[GGA-PBEsol] (110) MgO/ZnO superlattice in the rock-salt structure, 3 and 1 cation planes in turn, stress-free (remark: not checked against measurements): total energy referenced to 0.75 NaCl-type MgO plus 0.25 wurtzite-type ZnO = 46.7 meV per formula unit